First-principles data

According to DFT (PBEsol), a substitutional copper impurity at the nickel site (site 2 of 3) in Pt5Ni7 (C2/m, No. 12) (substitution level 1/21) has an energy of substitution of 0.0 eV.